Simulation summary

compound, symmetry, case, theory, total spin population on the Fe atoms [electrons], total spin population on the Ge atoms [electrons], total spin population on the O atoms [electrons]
rutile germania, P4_2/mnm, "Fe at the Ge position, charge state 0, spin S = 1, roughly D2h local symmetry", PBEsol on HSE06 geometries, 1.63, 0.00, 0.37